Simulation summary

hexagonal magnesium niobium boride (MgNb₂B₆) (P6/mmm, hexagonal) by r2SCAN -> calculated bandgap energy 0.00 eV
Y2Te3 (C2/m) by HSE06 -> calculated smallest direct gap 1.90 eV, ρ 5.32 g cm⁻³, energy above the convex hull of competing phases -105 meV/atom
orthorhombic TlPO₄ (Pnma, orthorhombic), (021) surface by r2SCAN -> semilocal ionization energy 7.79 eV, electron affinity (semilocal DFT) 6.04 eV
monoclinic cesium sulfide (Cs₄S₅) (Cm, monoclinic) by HSE06 -> calculated smallest direct gap 2.63 eV
orthorhombic Rb-Li-Bi compound RbLi₂Bi (Pmmn, orthorhombic) by HSE06+D3 -> atomic volume 27.9 Å³/atom
Rh3Ga2Ge5 (Fmm2) by r2SCAN -> ρ 8.26 g cm⁻³, energy above the convex hull of competing phases 3 meV/atom, E_coh per atom 4.54 eV per atom, density of states at the Fermi level 0.23 per eV per atom
Li6(SO4)2S (C2) by r2SCAN -> atomic volume 12.5 Å³/atom
beta′-Ni₂TiAl by r2SCAN -> ρ 6.39 g cm⁻³, E_coh per atom 5.03 eV per atom, density of states at the Fermi level 0.83 per eV per atom [observed: density 6.38 g/cm³ (DO3)]
tetragonal barium cobalt germanide (BaCo₂Ge₂) (I4/mmm, tetragonal), (001) surface by r2SCAN -> work function Φ 1.32 eV
tetragonal Co₂Rh₄AsP₂ (I4mm, tetragonal) by r2SCAN -> atomic volume 13.5 Å³/atom
cubic tantalum manganese antimonide (TaMnSb) (F-43m, cubic) by r2SCAN -> largest site-resolved magnetic moment 1.77 μ_B, magnetization 0.21 T, abs((N_↑ − N_↓)/(N_↑ + N_↓)) at EF 100 %, energetic preference for ferromagnetism over the lowest-lying alternative ordering 63 meV per magnetic atom
B3 BeS by r2SCAN -> atomic volume 14.4 Å³/atom
cubic V-Zn compound VZn₃ (Pm-3m, cubic) by PBE -> ρ 7.34 g cm⁻³, energy above the convex hull of competing phases -22 meV/atom, E_coh per atom 2.23 eV per atom, density of states at the Fermi level 0.49 per eV per atom
trigonal calcium nickel aluminum silicide (CaNi₂Al₄Si₃) (P-3m1, trigonal), (01-12) surface, no spin by r2SCAN -> surface energy per unit area 1.04 J/m²
rhombohedral rubidium yttrium selenide (RbYSe₂) (R-3m, rhombohedral) by r2SCAN+rVV10 -> atomic volume 30.2 Å³/atom
cubic lithium rhodium germanide (LiRh₂Ge) (Fm-3m, cubic) by PBEsol -> magnetic moment per atom 0.00 μ_B/atom